Calculated properties

Calculations on a single Pb adatom on the Ru(10-10) surface with DFT-PBEsol (remark: the same calculation in r2SCAN+rVV10 missed its lab check on metal adatoms) yield an adsorption energy referenced to the isolated gas-phase atom (negative if bound) of -5.057 eV. Calculations on Ni_6 on θ-TaN(0001) terminated by 1 ML NH at the next N sites (lowest-energy isomer identified, without surface reaction) with DFT-PBEsol (remark: the same calculation in r2SCAN+rVV10 missed its lab check; a larger cell may hold a lower, longer shape; rests on an intact structure that is metastable against reacting with the surface; the program warned about an electronic state; an idealized termination) yield an energy required to break up into separate 3- and 3-atom clusters on the surface of -2.12 eV.